Calculated properties

(11-20)-oriented Zr2RuGa3 surface (P63/mmc) | DFT (r2SCAN) | work function φ: 4.1 eV
(10-10)-oriented BaMg2 surface (P63/mmc) | r2SCAN+rVV10 | work function φ: 2.4 eV
(10-12)-oriented ScRu2 surface (P63/mmc) | r2SCAN+rVV10 | work function φ: 4.0 eV
(10-10)-oriented Zr3N2 surface (R-3c) | DFT (r2SCAN) | work function φ: 3.3 eV
(310)-oriented Nb4Ru surface (C2/m) | DFT (r2SCAN) | work function φ: 4.0 eV
(101)-oriented YPtZn surface (Pnma) | DFT (r2SCAN) | work function φ: 3.9 eV
(111)-oriented Ni5InAl2 surface (Cmmm), no spin | DFT (r2SCAN) | work function φ: 4.5 eV
Sc6ZnTe2 (Pnma), (100) surface | r2SCAN+rVV10 | work function φ: 3.6 eV
(103)-oriented Dy5Zn3 surface (P4/mmm) | DFT (r2SCAN) | work function φ: 3.4 eV
Ir2In3 (P-3m1), (0001) surface | DFT (r2SCAN) | work function φ: 4.4 eV
(311)-oriented TcPdAl2 surface (P4/mmm) | DFT (r2SCAN) | work function φ: 4.5 eV
(211)-oriented ThRu3C surface (Pm-3m) | r2SCAN+rVV10 | work function φ: 3.8 eV
Ba2CuSn3 (Fmmm), (010) surface | DFT (r2SCAN) | work function φ: 1.2 eV
(103)-oriented Sc2RhIn surface (P4/mmm) | DFT (r2SCAN) | work function φ: 3.7 eV
(211)-oriented La3SnN surface (Pm-3m) | DFT (r2SCAN) | work function φ: 2.4 eV
(110)-oriented fluorite-type PtAl2 surface | DFT (r2SCAN) | work function φ: 4.6 eV